Computed values

compound	space group	functional	remark	harmonic mean of the directional hole effective masses [mₑ]
indium(III) arsenate (InAsO₄)	P3₁21	r²SCAN	doubtful	5.980